DFT results

Formula & Space group & Case & Functional & Remark & Energy relative to the most stable terrace site [eV] \\
\hline
copper & Fm-3m, no. 225 & I adatom on the (100) surface, unreconstructed vicinal (9 -1 1) surface, steps along [011], 11.4 Å terraces, one I per 7.6 Å of step, I at the step bonded to 2 terrace, 1 step-edge and 2 step-foot Cu & r2SCAN+rVV10 on rescaled PBEsol geometries & not checked against measurements & 0.15 \\
iridium & Fm-3m, no. 225 & F adatom on the (111) surface, unreconstructed vicinal (332), close-packed B-type steps (triangular microfacet), terrace width 12.5 Å, one F per 8.1 Å of step length, F at a step site bound to 1 step-edge Ir & r2SCAN+rVV10 on rescaled PBEsol geometries & not checked against measurements & -0.50 \\